Simulation summary

## Ga2TeSe, sheet
PBE+D3(BJ) results
remark: doubtful: it includes the strain energy of another functional's geometry
enthalpy of mixing from the two-dimensional end members GaTe and GaSe of the same structure type: 11.62 meV/atom

## Ga₃TeSe₂, two-dimensional structure
r2SCAN results
enthalpy of mixing from the two-dimensional end members GaTe and GaSe of the same structure type: 9.951 meV/atom